Calculated properties

the hexagonal Mn5Ge3 (10-10)/tetragonal AlInP2 (100) [zincblende (110)] interface was studied in r²SCAN+rVV10 with HSE06 band edges (remark: this method failed a lab check: a barrier's change between two metals on one substrate), where its n-type SBH equals 1.19 eV and its p-type SBH equals 1.00 eV.